Simulation summary

CrHgO2 in R-3m, #166, ↑↑↓↓ spin order by r2SCAN -> electronic DOS in a window of about ±0.4 eV centered on the Fermi energy 0.563 states/eV per atom, max. atomic spin moment ms 2.467 Bohr magnetons, relative energy (ferromagnetic start = 0) 117.2 meV per Cr atom
CrMnPt4Al2 in P4mm, #99 by PBEsol -> electronic DOS in a window of about ±0.4 eV centered on the Fermi energy 0.516 states/eV per atom, max. atomic spin moment ms 3.634 Bohr magnetons
MnFe2PtCo2 in P4mm, #99 by r2SCAN (remark: doubtful: it relaxed to a cell whose proportions differ from the given one's by over 8%) -> electronic DOS in a window of about ±0.4 eV centered on the Fermi energy 0.420 states/eV per atom, max. atomic spin moment ms 3.803 Bohr magnetons
Ti2Ta2CoAl7 in Imm2, #44, (001) plane strained biaxially by -1.5%, remaining dimensions unchanged by PBEsol -> electronic DOS in a window of about ±0.4 eV centered on the Fermi energy 0.580 states/eV per atom, spin polarization around the Fermi energy -1.41 %, max. atomic spin moment ms 0.360 Bohr magnetons, strain energy 7.354 meV per atom, direction-averaged in-plane stress σip (positive for tension) -5.199 GPa
Pd2CuSn in Pmmn, #59 by LDA (VWN) -> electronic DOS in a window of about ±0.4 eV centered on the Fermi energy 0.387 states/eV per atom
V3TaS2Se4Te2 in P3m1, #156, keeping the W3TaS2Se4Te2 lattice by r2SCAN+D3(BJ) -> electronic DOS in a window of about ±0.4 eV centered on the Fermi energy 0.375 states/eV per atom, spin polarization around the Fermi energy -8.30 %, max. atomic spin moment ms 1.174 Bohr magnetons
gold monoselenide (AuSe) in C2/c, #15 by AM05 -> electronic DOS in a window of about ±0.4 eV centered on the Fermi energy 0.283 states/eV per atom
MnRu2As in P4/mmm, #123, spin spiral with a rotation angle of 120° by r2SCAN -> electronic DOS in a window of about ±0.4 eV centered on the Fermi energy 0.623 states/eV per atom, max. atomic spin moment ms 3.583 Bohr magnetons